Calculated properties

According to PBEsol, Hg2SnSiAs4 [I-4] has a formation enthalpy of 0.00 eV atom⁻¹.
According to r2SCAN, barium dititanate [Pmmn] has a formation enthalpy of -3.37 eV atom⁻¹.